Calculations on orthorhombic Ge1 Si5 W3 (space group Fmm2, orthorhombic) (-3% uniaxial deformation along [001]) with LAK (remark: doubtful) yield a DOS within ~0.2 eV of E$_{F}$ of 0.067 states/eV per atom.